[PET-OMAD-S (machine-learned potential)] SrAgIn (space group P-62m), (10-10) surface, 6.7 Å film: specific surface energy = 0.65 J m⁻²
[PET-OMat-S (machine-learned potential)] Sn₂Rh₂Sr (space group I4/mmm), (101) slab, t_film = 12.3 Å: specific surface energy = 0.96 J m⁻²
[r2SCAN+SOC] Zn₃Sr (space group R3̄m), (112̄0) slab, t_film = 8.6 Å: specific surface energy = 0.84 J m⁻²
[HSE] FeSnMgF₆ (space group C2), (100) slab, t_film = 5.3 Å: specific surface energy = 0.29 J m⁻²
[PET-MAD-S 1.6 (machine-learned potential)] Sn₆MgBa₂ (space group P3̄m1), (101̄0) slab, t_film = 12.0 Å: specific surface energy = 0.39 J m⁻²
[r²SCAN] Zn₅Pd (space group Amm2), (110) slab, t_film = 3.5 Å: specific surface energy = 1.03 J m⁻²
[MACE-MPA-0 (machine-learned potential)] FeCo4Ni3 (space group R3m), (11-20) surface, 6.1 Å film: specific surface energy = 2.50 J m⁻²
[HSE] aluminium antimonide (space group Cm), (010) slab, t_film = 6.4 Å (remark: doubtful: it includes the strain energy of another functional's geometry): specific surface energy = 0.29 J m⁻²
[LDA] InNa₅O₄ (space group Pmmn), (010) slab, t_film = 11.4 Å (remark: doubtful: it includes the strain energy of another functional's geometry): specific surface energy = 0.81 J m⁻²
[r2SCAN+SOC] MoHf₅N₆ (space group P6̄2m), (101̄0) slab, t_film = 4.6 Å (remark: doubtful: it includes the strain energy of another functional's geometry): specific surface energy = 2.68 J m⁻²
[r²SCAN] AlBa₂SiP (space group P2₁/m), (010) slab, t_film = 4.3 Å: specific surface energy = 0.47 J m⁻²
[WC] ZnAg₂Sc (space group Cmcm), (110) slab, t_film = 10.2 Å (remark: doubtful: it includes the strain energy of another functional's geometry): specific surface energy = 1.12 J m⁻²
[HSE12] RhAsP (space group P2₁), (100) slab, t_film = 16.2 Å (remark: doubtful: it includes the strain energy of another functional's geometry): specific surface energy = 1.26 J m⁻²
[BEEF-vdW] Ga₃La (space group C2/m), (001) slab, t_film = 20.8 Å (remark: doubtful: it includes the strain energy of another functional's geometry): specific surface energy = 0.86 J m⁻²
[r²SCAN] PtCaGe (space group P6̄2m), (101̄0) slab, t_film = 18.2 Å: specific surface energy = 1.03 J m⁻²
[HSE] InCu₂Ag₂ (space group R3̄m), (101̄1) slab, t_film = 10.0 Å (remark: doubtful: it includes the strain energy of another functional's geometry): specific surface energy = 0.48 J m⁻²